At the r2SCAN+U level, NiGaAlO₄ [No. 74] shows a Ni-projected ⟨ωph⟩ of 260 cm⁻¹, a Ga-projected ⟨ωph⟩ of 252 cm⁻¹, an Al-projected ⟨ωph⟩ of 408 cm⁻¹ and an O-projected ⟨ωph⟩ of 506 cm⁻¹. According to r2SCAN+rVV10, Ge₃Te₂Se [No. 156] has a Ge-projected ⟨ωph⟩ of 115 cm⁻¹, a Te-projected ⟨ωph⟩ of 101 cm⁻¹ and a Se-projected ⟨ωph⟩ of 111 cm⁻¹. According to r2SCAN meta-GGA, AgIrTeO6 [P-31c] has a phonon band centre of 345 cm⁻¹, a Debye temp. (from avg. phonon frequency) of 663 K, a maximum phonon gap of 47 cm⁻¹, an energy of zero-point lattice vibrations of 64.2 meV atom⁻¹ and a heat capacity per unit mass at constant volume and 298 K of 0.330 kJ/(kg K). According to r2SCAN meta-GGA, AgMgPt₂O₆ [No. 65] has an Ag-projected ⟨ωph⟩ of 172 cm⁻¹, a Mg-projected ⟨ωph⟩ of 221 cm⁻¹, a Pt-projected ⟨ωph⟩ of 197 cm⁻¹ and an O-projected ⟨ωph⟩ of 497 cm⁻¹.